Simulation summary

According to MS-PBEl, Mn4Co2GaSi (space group P-4m2) (-1.2% biaxial strain in the (001) plane) (remark: doubtful) has a density of states within about 0.2 eV of the Fermi level of 0.340 states/eV per atom, a spin polarisation near the Fermi level of 99.95 % and a largest spin moment on one atom of 2.882 μB.